DFT results

Ga2InP3(010) surface in Imm2, 17.7 Å thick layer; HSE06@PBE; theoretical smallest direct gap 2.161 eV
ordered Mg0.5Cd0.5O(110) surface in P4/mmm, 11.5 Å thick layer; HSE06@PBE; theoretical smallest direct gap 3.334 eV